| Compound | Space group | Case | Theory | Remark | Result |
|---|---|---|---|---|---|
| trigonal ZrTiGeS₆ | P3m1, trigonal | - | rVV10 | - | volume 21.0 Å³ per atom |
| orthorhombic Ag₃In | Pmm2, orthorhombic | - | WC | doubtful: the cells may differ in a second way, such as a distortion that only some of them made, so their differences needn't come from the stated change | mean Fermi velocity 10.31 10⁵ m/s |
| tetragonal MgHfN₂ | I4̄2d, tetragonal | - | r²SCAN | - | energy of formation -1.49 eV per atom |
| trigonal ordered In₀.₅Sc₁.₅NAs | P3m1, trigonal | - | r²SCAN | - | calculated band gap 0.00 eV |
| trigonal ZrWN | P31m, trigonal | - | r²SCAN | - | energy of formation -0.83 eV per atom |
| Rb2SnZn2Te4 | C2/m | - | HISS | - | calculated band gap 1.13 eV |
| cubic Zr₆PtAg | Pm3̄, cubic | - | GGA-PBEsol | - | resistivity at 300 K 71.2 μΩ cm |
| AuPt2Zn | I-4m2 | - | r2SCAN+rVV10 | - | energy of formation -0.21 eV per atom |
| TaRh2 | Cmmm | -0.8% biaxial strain in the (001) plane | PET-OMAD-S (machine-learned potential) | - | energy relative to the unstrained cell 2.280 meV/atom; mean in-plane stress, positive in tension -3.151 GPa |
| WO2 | Fm-3m | at 10 GPa | GGA-PBEsol | - | lowest optical phonon at the zone centre (negative if imaginary) -126.5 cm⁻¹ |
| hexagonal LaAl | P6₃/mmc, hexagonal | cell parameters taken from SrAl | HSE | - | density of states within about 0.2 eV of the Fermi level 1.295 states/eV per atom |
| orthorhombic MgBeSe₂ | Pmc2₁, orthorhombic | - | PET-OMat-S+D3(BJ) (machine-learned potential) | - | volume 21.0 Å³ per atom |